Simulation summary

Task: estimate the r2SCAN+rVV10 result for HfSe5 (space group Cmcm).
Answer: net moment 0.00 μB/atom

Q: What does DFT (PBEsol) give for Zr9TiIn2 (space group Pmmm)?
A: The logarithmic mean energy of the phonons that couple is 12.9 meV, the London penetration depth without defects is 81 nm, the coherence length without defects is 37 nm, the spread of the superconducting gap over the Fermi surface is 19 % and the product of λ and the phonons' mean square energy is 182 meV².

Task: estimate the r2SCAN meta-GGA result for Sc3NbPd12 (space group Im-3m).
Answer: shear modulus 82 GPa and Young's modulus 212 GPa

Task: estimate the r2SCAN meta-GGA result for Y6CoBi2 (space group P-62m).
Answer: net moment 0.39 μB/atom

Q: What does r2SCAN+U give for ZrVO4 (space group C2/c)?
A: The net moment is 0.00 μB/atom.

Q: What does PET-MAD scaled to r2SCAN, in a cluster expansion on structures that the potential relaxed and DFT didn't give for galenobismutite (PbBi2S4) (pair: Bi Pb) (remark: or higher)?
A: The temperature of full disorder by a learned potential's cluster expansion, scaled to DFT is 4000 K.

Task: estimate the r2SCAN+rVV10 result for Hf6PtC4 (space group C2/m).
Answer: bulk modulus 189 GPa

Q: What does HSE06, with r2SCAN's spin-orbit correction give for CaIn2O4 (space group Fd-3m)?
A: The calculated band gap in the photodiode is 3.56 eV.

Task: estimate the r2SCANh result for In2AlP3 (space group Imm2).
Answer: static permittivity 10.9

Q: What does r2SCAN+rVV10 give for the (010) surface of RbAuS (space group Cmcm)?
A: The surface energy is 0.37 J/m2.

Q: What does a thermal average over PBEsol's bands (fitted to HSE06's) give for MgAl2SiN4 (space group I-42m)?
A: The holes' conductivity mass on HSE06's bands is 2.335 mₑ.

Q: What does r2SCAN+U give for Cu2Mg(PO4)2 (space group P-1)?
A: The shear modulus is 50 GPa and the Young's modulus is 130 GPa.

Task: estimate the r2SCAN meta-GGA result for the (10-12) ordered PdIn0.5Ga0.5 surface (space group P6_3/mmc).
Answer: surface energy 1.22 J/m2

Q: What does Boltzmann equation in PBEsol give for AlSiCN (space group P3m1) (temperature: 300)?
A: The mean lattice thermal conductivity at 300 K by the Boltzmann equation in PBEsol is 288.12 W/(m K), the lattice thermal conductivity in its worst direction at 300 K by the Boltzmann equation in PBEsol is 218.40 W/(m K), the ratio of the best direction's lattice thermal conductivity to the worst's at 300 K by the Boltzmann equation in PBEsol is 1.48, the mean width of the phonons, as a share of their frequency, at 300 K by the Boltzmann equation in PBEsol is 0.20 % and the share of the lattice thermal conductivity that is tunnelling between modes at 300 K by the Boltzmann equation in PBEsol is 0.02 %.

Task: estimate the r2SCAN+rVV10 result for the (110) Ag2PbCdTe3S surface (space group Cm).
Answer: surface energy 0.39 J/m2

Q: What does r2SCAN meta-GGA give for Zr4Ni2N (space group Fd-3m)?
A: The net moment is 0.00 μB/atom.